Calculated properties

According to PBEsol, the band of the umbrella of CH3 bonded to N (mixed with the antisymmetric deformation of CH3 bonded to N; 3 modes per cell) at the reacting site before the step NMe2* + H* → HNMe2 (earlier: HNMe2 dissociates at a bond to H) on Ir(111) (clean) (slab model with a cell area of 1.0 nm²) (remark: not checked against measurements) has a per-cell infrared absorption intensity for light polarized normal to the surface of 3.0 km/mol. At the RPBE//rev-vdW-DF2 level, the reaction HCOOH* → HCOO* + H* on Mo(110) precovered with 4.5 N(CH3)2 per nm² (1.12 nm² cell) (remark: the barrier may be too high, as the path starts above the reactants' lowest state; the layer rearranges into a higher form than its reference, and a lower one may exist) shows an ETS(covered) − ETS(clean), both relative to the gas phase of 0.68 eV. At the PBEsol on HSE06 geometries level, an N vacancy (charge -1; 3.4 Å into the GaN from the interface; nearest its centre are Ga at 1.8 Å, Ga at 1.9 Å and Ga at 1.9 Å) in a stack of SiO2 on GaN(1-100) (remark: atoms' shifts narrowly missed their lab check; one small model of the interface) shows a mean initial-state N 1s core-electron binding energy shift (ΔCEBE) induced by the defect on 3 atoms lying 3.3 Å from its centre, the lower in value of 2 classes at that radius of -0.67 eV, a defect-induced N 1s core-level binding energy shift (initial-state approximation, mean of 2 atoms at 3.3 Å from the defect centre, higher-valued of 2 groups there) of -0.55 eV and a mean initial-state N 1s core-electron binding energy shift (ΔCEBE) induced by the defect on 2 atoms lying 3.4 Å from its centre of -0.60 eV. According to PW6B95-D3(BJ)//ωB97X-D3(BJ), the gas-phase ligand exchange MoH2Cp2 + TiCl4 → MoHCp2Cl + TiHCl3 (remark: not checked against measurements; the saddle lies below the separated products) has an activation enthalpy ΔH‡ at 298 K for the singlet pathway from isolated reactants of 68.4 kJ mol⁻¹.